| Crystal | Symmetry | Method | Shear modulus (Hill average) [GPa] | Young's modulus (Hill average) [GPa] | Poisson's ratio (Hill average) | Longitudinal speed of sound in a polycrystal [km/s] | Transverse speed of sound in a polycrystal [km/s] | Elastic Debye temperature [K] |
|---|---|---|---|---|---|---|---|---|
| gadolinium dicarbide | C2/c | PET-OMat-S (machine-learned potential) | 44.32 | 113.8 | 0.284 | 4.645 | 2.552 | 345.4 |